Ag3In (space group P-3m1), neutral Ag on the In site, supercell of 36 atoms, under silver-rich conditions by DFT-LDA (remark: doubtful: it includes the strain energy of another functional's geometry) => formation energy 0.20 eV
HfPtSe2Te2, neutral Te on the Se site (next to 1 Hf and 2 Pt) in a sheet, pure-element reservoirs, 36-atom supercell by r2SCAN+D3(BJ)-ATM (remark: doubtful: it includes the strain energy of another functional's geometry) => formation energy 0.28 eV